Simulation summary

r2SCAN run on B27-titanium monoboride finished: energy of formation = -0.9 eV/atom; vs lab value: formation enthalpy -160.25 kJ/mol (298 K)
r2SCAN run on Li5GeSi (space group R3m) finished: energy of formation = -0.3 eV/atom
r²SCAN+rVV10 run on Ra2BeCl6 (space group Fm-3m) finished: energy of formation = -2.5 eV/atom
PBE run on NbRu2Be (space group Fm-3m) finished: energy of formation = -0.3 eV/atom
r2SCAN run on TaMoS4 (space group P-6m2) finished: energy of formation = -1.1 eV/atom
r²SCAN+rVV10 run on mercury(II) hydroxide fluoride (space group R3m) finished: energy of formation = -1.1 eV/atom
PBEsol run on AcIF2 (space group R-3m) finished: energy of formation = -3.4 eV/atom
r²SCAN+D4 run on SiICl (space group P21/m) finished: energy of formation = -0.7 eV/atom
r2SCAN run on HfSbTe (space group P4/nmm) finished: energy of formation = -0.5 eV/atom
r2SCAN run on PtZnSi (space group Pnma) finished: energy of formation = -0.5 eV/atom
HSE06 run on Hg2SnSe4 (space group Pmn21) finished: energy of formation = -0.3 eV/atom
r2SCAN run on MoIrSi (space group Pnma) finished: energy of formation = -0.6 eV/atom
r2SCAN run on BiTaO2F4 (space group Pnma) finished: energy of formation = -2.9 eV/atom
r2SCAN run on palladium(II) sulfide (space group P42/mmc) finished: energy of formation = -0.5 eV/atom; vs lab value: PdS (P42/m): formation enthalpy -18 kcal/mol (298 K)
HSE06 run on LiZn2ScO4 (space group R-3m) finished: energy of formation = -2.3 eV/atom
r2SCAN run on LiSn (space group I41/amd) finished: energy of formation = -0.3 eV/atom; vs lab value: LiSn (ζ): formation enthalpy -70.2 kJ/mol
r2SCAN run on magnesium thioaluminate (space group R-3m) finished: energy of formation = -1.4 eV/atom
r2SCAN run on SrBeF4 (space group Pnma) finished: energy of formation = -3.9 eV/atom
r2SCAN run on IrCuBe2 (space group P4/mmm) finished: energy of formation = -0.4 eV/atom
PBE0 run on LaCd2SbO6 (space group R3) finished: energy of formation = -1.9 eV/atom
r²SCAN+rVV10 run on LiMgAs (space group F-43m) finished: energy of formation = -0.9 eV/atom
r²SCAN+rVV10 run on K2GeSiSe4 (space group I-42m) finished: energy of formation = -0.8 eV/atom
r2SCAN run on Ca2Pd3 (space group Immm) finished: energy of formation = -0.7 eV/atom
r2SCAN run on MgZnNBr (space group Cmcm) finished: energy of formation = -0.9 eV/atom
r2SCAN run on NaInTe2 (space group I-42d) finished: energy of formation = -0.8 eV/atom
r2SCAN run on sodium iron arsenide (space group P4/nmm) finished: energy of formation = -0.4 eV/atom
r2SCAN run on VCr2C2 (space group Cmcm) finished: energy of formation = -0.2 eV/atom
HSE06 run on bismuth tetratitanate (space group C2/c) finished: energy of formation = -2.6 eV/atom
r2SCAN run on scandium molybdate (space group Ia-3d) finished: energy of formation = -2.6 eV/atom
PBEsol run on Au2Zn2Sb (space group I4/mmm) finished: energy of formation = -0.1 eV/atom
PBEsol run on ordered Na0.5Li2.5Sn (space group R3m) finished: energy of formation = -0.3 eV/atom
rev-vdW-DF2 run on K2MgRuH6 (space group P-3m1) finished: energy of formation = -0.3 eV/atom